TASK on r²SCAN geometries run on MgZnO2 (Pmc21) with Sb on 6.25% of the Mg sites (1.3×10²¹ cm⁻³), ordered alloy, periodic array of neutral dopants, at the undoped r2SCAN lattice, site symmetry m, no spin-orbit coupling (remark: not checked against measurements; another form is close in energy, and other methods may prefer it) finished: mean energy of the lowest Sb p level in the conduction band (above the valence band edge) = 4.92 eV, bottom of the lowest Sb p level in the conduction band (above the valence band edge) = 4.79 eV, top of the lowest Sb p level in the conduction band (above the valence band edge) = 5.08 eV, filling of the lowest Sb p level in the conduction band = 0.0 %, share on Sb of the lowest Sb p level in the conduction band = 43 %